First-principles data

Calculations on HfCl4 adsorbed on a full inhibitor layer of (dimethylamino)trimethylsilane (bound by SiMe3(NMe2) + H* → SiC3H9* + C2H7N; 2.8 per nm²) on a-SiO2 with an OH site density of 4.1 sites/nm² (at a gas pressure of 10 Pa, in a 1.45 nm² simulation cell) with transition-state theory on rev-vdW-DF2//r2SCAN+rVV10 (remark: not checked against measurements; one patch of a glass that a learned potential made; the slab has a lower form; with estimated vibrations) yield a log10(θ) at adsorption-desorption equilibrium for the intact molecule, 250 °C, reactions ignored of -9.7.

With transition-state theory on HSE06-D3(BJ)//r2SCAN+rVV10 with a CCSD(T) cluster correction, we obtain for the reaction Cl* + H* → HCl(g) (recombinative desorption) at the two atoms of the upper terrace's last dimer (Si-Cl and Si-H) on otherwise hydrogen-terminated Si(001) 2x1 surface with rebonded SB-type steps (4.73 nm² surface cell) (remark: r2SCAN+rVV10 missed its lab check on barriers; a bare dimer is flat rather than buckled in some state; the products lie above the transition state) a log10(k/s⁻¹) at 400 °C of -6.5, a log10(k/s⁻¹) at 600 °C of -1.8, a log10(k/s⁻¹) at 800 °C of 1.1 and a log10(k/s⁻¹) at 1000 °C of 3.1.

Calculations on Hf0.5Zr0.5O2 (polar orthorhombic Pca2₁) doped with Al on 18.8% of the cation sublattice and charge-balanced by vacancies on 4.69% of O sites (at zero stress, single quasirandom Hf13Zr13Al6O61 supercell without domain walls, tensor axes: 1 long axis, 3 along P (P = 0 in fluorite)) with HSE06 (remark: not checked against measurements) yield a C44 of 77 GPa, a C55 of 61 GPa and a C66 of 85 GPa.

With harmonic transition-state theory on rev-vdW-DF2, we obtain for the elementary step MoNF2* → MoF2* + N* over Mo/N-terminated β-Mo2N(001) (remark: this method missed its lab check on barriers; the saddle has no imaginary mode on a rigid slab; the barrier may be too low, as DFT didn't follow the whole path) a log10 kf(200 °C) in s⁻¹ of 0.9, a log10 kf(300 °C) in s⁻¹ of 3.1, a log10 kf(400 °C) in s⁻¹ of 4.6 and a log10 of the backward rate constant in site⁻¹ s⁻¹ at 300 °C and unit coverages of 2.5.

With PBEsol, we obtain for Cl diffusing interstitially in alpha-Al2O3 in R-3c, rhombohedral (path: the lowest for long-range travel, charge +1) (remark: not checked against measurements) an activation energy for migration of 1.24 eV.

Calculations on LiRuGa2 in Fm-3m with TASK (remark: not checked against measurements) yield a G/A (ballistic) across (001) of 0.856 ×10¹⁵ S/m², a G/A (ballistic) across (110) of 0.853 ×10¹⁵ S/m², a G/A (ballistic) across (111) of 0.846 ×10¹⁵ S/m² and a mean ballistic G/A, averaged over all planes of 0.855 ×10¹⁵ S/m².

Calculations on an O atom (bonded to 1 In and 2 Ga; to 2 In and 2 Ga without the defect; 3.35 Å from the defect) at an O vacancy holding one H (charge -1; as H on metal; the missing O was bonded to 3 In and 1 Ga; nearest metals In at 1.7 Å, Ga at 2.2 Å, In at 2.2 Å, Ga at 2.5 Å and Ga at 3.5 Å) in amorphous In-Ga oxide (In:Ga = 2:1) with r2SCAN (remark: such values missed their lab check; a learned potential made the glass; metals trap two of the electrons, and in HSE06 such forms are almost never as stable as charge +1) yield a C_Q(¹⁷O) of 5.00 MHz and an electric field gradient asymmetry parameter of 0.41.

With ωB97M-V//ωB97X-D3(BJ), we obtain for the gas-phase dissociative ionization e⁻ + HfBr(NMe2) → HfBr + NMe2⁺ + 2 e⁻ (remark: not checked against measurements; the spin-orbit correction may lower a closed shell slightly too much; a ground state's spin is unsure; the ion is taken intact, though it has a lower isomer) a 0 K thermochemical limit for the reaction of 12.88 eV.

Calculations on the reaction SiFI* → SiF* + I* on Si-terminated PtSi(011) (axes b < a < c) with rev-vdW-DF2 (remark: this method missed its lab check) yield a barrier height from the adsorbed reactant to the transition state of 0.06 eV.

With harmonic transition-state theory on r2SCAN+rVV10//rev-vdW-DF2, we obtain for CH2CHCH* + O* → CHCHCH* + OH* on Rh(211) (remark: the same calculation in rev-vdW-DF2 missed its lab check on barriers; the slab's lower magnetic state isn't used) a common logarithm of the rate constant of the forward reaction in s⁻¹ per site, at 200 °C and unit coverages of 2.4, a common logarithm of the rate constant of the forward reaction in s⁻¹ per site, at 300 °C and unit coverages of 4.3, a common logarithm of the rate constant of the forward reaction in s⁻¹ per site, at 400 °C and unit coverages of 5.6 and a log10 of the backward rate constant in site⁻¹ s⁻¹ at 300 °C and unit coverages of -0.3.

Calculations on the elementary step SiBr3* + * → SiBr2* + Br* on C54-TiSi2(111) with Si termination with RPBE//rev-vdW-DF2 yield a barrier height from the adsorbed reactant to the transition state of 0.05 eV.

Calculations on interstitial H in amorphous In-Ga oxide (In:Ga = 1:2) (mean over samples) with DD-PBE0 (remark: a learned potential made the glass; not checked against measurements) yield a conduction band minimum minus the (+1/-1) transition level from the lowest formation energy over sites in each charge state (only the hydride included for -1) of -0.30 eV and an E_CBM − ε(+1/-1), each charge state in its own ground-state site of -0.02 eV.

With transition-state theory on r2SCAN+rVV10, we obtain for the reaction Ru(tmm)(CO)3 → Ru(tmm)(CO)2* + CO* (Ru(tmm)(CO)3 = tricarbonyl(trimethylenemethane)ruthenium) at a full inhibitor layer of 2,2,6,6-tetramethyl-3,5-heptanedione (enol) (bound by Hthd → C11H19O2* + ½ H2; 1.9 per nm²), less one molecule per cell, on clean (0001) surface of ruthenium (at a gas pressure of 10 Pa, in a 1.57 nm² simulation cell) (remark: not checked against measurements; the inhibitors move aside, over an unknown barrier; with estimated vibrations) a lg(r_net / s⁻¹) per site, competing pathways excluded, T = 150 °C of 4.2, a lg(r_net / s⁻¹) per site, competing pathways excluded, T = 250 °C of 4.2 and a lg(r_net / s⁻¹) per site, competing pathways excluded, T = 350 °C of 4.1.

Calculations on a substitutional Ti impurity (TiRe) in hexagonal Re in P63/mmc, hexagonal with r2SCAN yield a Bader charge on Ti of 1.41 e, a Ti site moment, m(Ti) of 0.0 Bohr magnetons, a V_rel of 1.6 Å³ and a closest Ti-Re contact of 2.75 Å.

With binary-encounter-Bethe (BEB) theory on Hartree-Fock orbitals with an ωB97M-V threshold, we obtain for gaseous TiCp(NMe2)3 (name: (cyclopentadienyl)tris(dimethylamido)titanium) (remark: not checked against measurements; Hartree-Fock's electronic state may differ from DFT's) an electron-impact total ionization cross section (TICS) at 50 eV of 35.3 Å², an electron-impact total ionization cross section (TICS) at 70 eV of 37.6 Å², an electron-impact total ionization cross section (TICS) at 100 eV of 36.8 Å², an electron-impact total ionization cross section (TICS) at 200 eV of 29.4 Å², an electron-impact total ionization cross section (TICS) at 500 eV of 17.3 Å² and an electron-impact total ionization cross section (TICS) at 1000 eV of 10.5 Å².

With r2SCAN, we obtain for polar orthorhombic (Pca21) Hf0.5Zr0.5O2 with La on 6.25% of the cation sites and compensating vacancies on 1.56% of the O sites ((111) film at +3% biaxial strain, one quasi-random Hf15Zr15La2O63 cell, single domain, axis 1 the long one and 3 along the polarization as counted from fluorite) (remark: not checked against measurements; the polar phase is strongly distorted) a C44 of 69 GPa, a C55 of 39 GPa and a C66 of 57 GPa.

Calculations on the first transition state in the aqueous cleavage of the Si-O bond of Si(OH)3-OTi(OH)3 (a cluster model of a silicate of Ti) by H3PO4 (3 further explicit waters, etchant at 1 mol/L, associative path; at this point: Si-O forms) with ωB97M-V/SMD//B3LYP-D4 yield a Wiberg index of the scissile Si–O bond to the leaving group of 0.70, a q_IAO(central Si) of 1.89 e, an intrinsic atomic orbital (IAO) charge of the departing oxygen of -0.86 e and a Wiberg index for the partially formed Si-O bond of 0.25.

With r2SCAN+rVV10, we obtain for Hf0.5Zr0.5O2 (polar orthorhombic Pca2₁) doped with Y on 6.25% of the cation sublattice and charge-balanced by vacancies on 1.56% of O sites ((001) layer biaxially strained by +2%, one Hf15Zr15Y2O63 quasirandom cell, no configurational averaging) an effective coordination number (ECN) of Y of 6.3, a mean interatomic distance from Y to its bonded neighbors of 2.275 Å, an effective coordination number (ECN) of Hf of 6.6, a mean interatomic distance from Hf to its bonded neighbors of 2.143 Å, an effective coordination number (ECN) of Zr of 6.5 and a mean interatomic distance from Zr to its bonded neighbors of 2.152 Å.

Calculations on SiBr3I* → SiBr3* + I* on the Si-terminated NbSi2(10-12) surface with r2SCAN+rVV10//rev-vdW-DF2 (remark: not checked against measurements) yield an energy of reaction with all species adsorbed separately of -1.57 eV.

With scalar-relativistic r2SCAN, we obtain for an isolated neutral Fe–Zr atom pair (most stable electronic state found, E = 0 for the dissociated atoms) (remark: not checked against measurements) an interaction energy at a separation of 0.25 Å of 10591.2 eV, an interaction energy at a separation of 0.3 Å of 6957.6 eV, an interaction energy at a separation of 0.35 Å of 4622.4 eV, an interaction energy at a separation of 0.4 Å of 3212.4 eV, an interaction energy at a separation of 0.45 Å of 2304.4 eV and an interaction energy at a separation of 0.5 Å of 1681.3 eV.

With RPBE at r2SCAN's lattice, we obtain for a Zr–C defect pair (ZrGa–CO) in β-Ga2O3 in C2/m, monoclinic (charge -1, at a 6-fold site of Ga and a 4-fold site of O, C1 symmetry, local vibrational mode: the only one, mainly a stretch of Ga-C) (remark: its lab check passed, but had no case like this) a harmonic frequency of 930 cm^-1.

With scalar-relativistic r2SCAN, we obtain for an isolated neutral K–Kr atom pair (most stable electronic state found, E = 0 for the dissociated atoms) (remark: not checked against measurements) an interaction energy at a separation of 2 Å of 5.611 eV, an interaction energy at a separation of 2.2 Å of 2.887 eV, an interaction energy at a separation of 2.4 Å of 1.467 eV, an interaction energy at a separation of 2.6 Å of 0.743 eV, an interaction energy at a separation of 2.8 Å of 0.380 eV and an interaction energy at a separation of 3 Å of 0.201 eV.

Calculations on the initial uptake of tetrakis(dimethylamido)hafnium after the inhibitor pivalic acid (100 Pa; a layer with a one-molecule gap in each cell wherever it stays) on pair of bare Cu(111) and, as its reference, amorphous SiO2 with 4.1 OH/nm² (precursor pressure of 10 Pa) with transition-state theory on optB88-vdW//r2SCAN+rVV10 (no better than guessing on published processes) (remark: r2SCAN+rVV10 missed its lab check on sticking probabilities; first steps on ideal surfaces, not a film's selectivity; one patch of a glass that a learned potential made; the slab has a lower form; this approach missed its lab check on selectivity; uptake on Cu(111) is rough; uptake on SiO2 is rough) yield a log10 of the uptake rate ratio of Cu(111) to SiO2 at 250 °C of -5.6.

With B2GP-PLYP-D3(BJ)//ωB97X-D3(BJ), we obtain for the gas-phase DI channel e⁻ + Si2Br6 → 2e⁻ + SiBr3SiBr2⁺ + Br (parent molecule: hexabromodisilane) (remark: not checked against measurements) a 0 K thermochemical limit for the reaction of 11.05 eV.